Computed values

With SCAN+rVV10, we obtain for Cr₂Ti₂CN₃ (Cmm2) (remark: doubtful: it includes the strain energy of another functional's geometry) a formation energy of -1.2 eV per atom. With PET-OMat-S (machine-learned potential), we obtain for BaMn2F6 (P-31m) a volume of 17 Å³ per atom. Calculations on ZnGa2SiO6 (P-6m2) (at 8 GPa) with HSE06 hybrid DFT yield a theoretical smallest direct gap of 0.384 eV. Calculations on Rh₃Ta (P6₃/mmc) with SG4 yield a density of states within about 0.2 eV of the Fermi level of 0.641 states/eV per atom.